Simulation summary

* W2RuAl3 in R-3m: PBEsol density of states within about 0.2 eV of the Fermi level 0.508 states/eV per atom
* In2CuSnNi2 in P3m1: vdW-DF2 density of states within about 0.2 eV of the Fermi level 0.550 states/eV per atom
* Pt2Hg3Se2Te3 in C2/m: PBEsol density of states within about 0.2 eV of the Fermi level 0.478 states/eV per atom
* Ga2CoHf in Cmcm: r²SCAN density of states within about 0.2 eV of the Fermi level 0.417 states/eV per atom, shear modulus (Hill average) 80.94 GPa, Young's modulus (Hill average) 207.2 GPa, Poisson's ratio (Hill average) 0.280, longitudinal speed of sound in a polycrystal 5.019 km/s, transverse speed of sound in a polycrystal 2.776 km/s
* TaSe2 in R-3m, (0001) in-plane biaxial strain of +1.6%: HSE06+D3(BJ) density of states within about 0.2 eV of the Fermi level 0.463 states/eV per atom, mean Fermi velocity 5.888 10⁵ m/s
* Pd5Pt in P-62m: LDA density of states within about 0.2 eV of the Fermi level 2.266 states/eV per atom
* Al2InZnMg in I4mm: HSE06 density of states within about 0.2 eV of the Fermi level 0.223 states/eV per atom
* Ga3Zn3Hf in R-3m, (0001) in-plane biaxial strain of -1.5%: v2-sregTM density of states within about 0.2 eV of the Fermi level 0.260 states/eV per atom